Computed values

SCAN+rVV10 predicts that TiMoGe4 [F222] has a density of states within about 0.2 eV of the Fermi level of 0.440 states/eV per atom.

hybrid DFT (HSE06) gives TiZnAl [No. 194] (-1% uniaxial strain along [1-100]) (remark: doubtful) a density of states within about 0.2 eV of the Fermi level of 0.212 states/eV per atom.

mBEEF predicts that Zr$_2$NiPt [No. 26] has a density of states within about 0.2 eV of the Fermi level of 0.734 states/eV per atom.

DFT (r2SCAN) gives Sc$_2$Au [No. 139] a density of states within about 0.2 eV of the Fermi level of 1.648 states/eV per atom and a mean Fermi velocity of 2.440 10⁵ m/s.

DFT (PBEsol) gives Zr3Co2Ga3 [P-62m] a density of states within about 0.2 eV of the Fermi level of 0.570 states/eV per atom.

OFR2 predicts that MgScRhPt [No. 216] has a density of states within about 0.2 eV of the Fermi level of 0.468 states/eV per atom and a mean Fermi velocity of 4.073 10⁵ m/s.

optB88-vdW gives Ti2SiBiTe2 [P-4m2] a density of states within about 0.2 eV of the Fermi level of 0.546 states/eV per atom.

mBEEF gives Sr2Zn3Ga4Pb [P-4m2] (+0.8% uniaxial strain along [110]) a density of states within about 0.2 eV of the Fermi level of 0.327 states/eV per atom.

r2SCAN+rVV10 gives TiNi$_5$Cu$_2$ [No. 139] (+1.6% biaxial strain in the (001) plane, other dimensions held) (remark: doubtful: the average over energy may be far from the value at the Fermi level itself, and can even change the other way) a density of states within about 0.2 eV of the Fermi level of 0.708 states/eV per atom.

DFT (r2SCAN) predicts that Sn3Ga [Pm-3m] (on the lattice of Cu3Ga) has a density of states within about 0.2 eV of the Fermi level of 0.371 states/eV per atom, an elastic constant C11 of 795.5 GPa, an elastic constant C12 of 814.6 GPa, an elastic constant C44 of 218.9 GPa, a shear modulus (Hill average) of 67.19 GPa and a Young's modulus (Hill average) of 196.1 GPa.

vdW-DF-cx gives LaCoAl6 [P4/mmm] a density of states within about 0.2 eV of the Fermi level of 0.419 states/eV per atom.

DFT (r2SCAN) predicts that Sr$_2$MgHg$_3$ [No. 8] (on the lattice of Sr2MgIn3) has a density of states within about 0.2 eV of the Fermi level of 0.716 states/eV per atom.

DFT (r2SCAN) predicts that Ti$_2$InAl [No. 123] (+0.8% biaxial strain in the (100) plane) has a density of states within about 0.2 eV of the Fermi level of 0.746 states/eV per atom, a mean Fermi velocity of 3.396 10⁵ m/s, an energy relative to the unstrained cell of 1.722 meV/atom and a mean in-plane stress, positive in tension of 1.868 GPa.

DFT (PBEsol) predicts that Fe$_4$IrPd$_3$ [No. 123] has a density of states within about 0.2 eV of the Fermi level of 0.841 states/eV per atom, a spin polarisation near the Fermi level of -14.09 % and a largest spin moment on one atom of 2.947 μB.

DFT (PBEsol) predicts that SrIr$_2$B$_2$ [No. 70] (+3% biaxial strain in the (001) plane) has a density of states within about 0.2 eV of the Fermi level of 0.214 states/eV per atom, an energy relative to the unstrained cell of 20.48 meV/atom and a mean in-plane stress, positive in tension of 6.997 GPa.

sX-LDA predicts that MgAuSb [No. 194] has a density of states within about 0.2 eV of the Fermi level of 0.218 states/eV per atom.

DFT (PBEsol) gives L12 Pt$_3$In (+0.8% uniaxial strain along [110]) a density of states within about 0.2 eV of the Fermi level of 0.747 states/eV per atom, a mean Fermi velocity of 3.964 10⁵ m/s, an energy relative to the unstrained cell of 0.671 meV/atom and a uniaxial stress, positive in tension of 1.633 GPa.

r2SCAN+rVV10 gives Mg$_4$Sc$_5$Ni [No. 123] (+2% uniaxial strain along [001]) a density of states within about 0.2 eV of the Fermi level of 0.846 states/eV per atom, an energy relative to the unstrained cell of 1.147 meV/atom and a uniaxial stress, positive in tension of 0.831 GPa.

TM predicts that YCr2Si2 [I4/mmm] (+2% biaxial strain in the (001) plane, other dimensions held) has a density of states within about 0.2 eV of the Fermi level of 0.480 states/eV per atom, a largest spin moment on one atom of 2.450 μB, an energy relative to the unstrained cell of 10.50 meV/atom and a mean in-plane stress, positive in tension of 4.945 GPa.

optB88-vdW gives Y$_4$SeO$_2$ [No. 166] a density of states within about 0.2 eV of the Fermi level of 0.506 states/eV per atom.

MS0 gives Nb$_4$TaC$_5$ [No. 87] a density of states within about 0.2 eV of the Fermi level of 0.344 states/eV per atom.

hybrid DFT (HSE06) predicts that W$_3$S$_2$ [No. 139] has a density of states within about 0.2 eV of the Fermi level of 0.714 states/eV per atom.

DFT (r2SCAN) gives Au$_3$Ni$_4$In$_2$ [No. 12] (-1% biaxial strain in the (001) plane) a density of states within about 0.2 eV of the Fermi level of 0.457 states/eV per atom, an energy relative to the unstrained cell of 2.128 meV/atom and a mean in-plane stress, positive in tension of -2.404 GPa.

TM gives Pt$_2$ZnPb$_2$ [No. 164] (on the lattice of Pt2ZnGa2) a density of states within about 0.2 eV of the Fermi level of 0.415 states/eV per atom.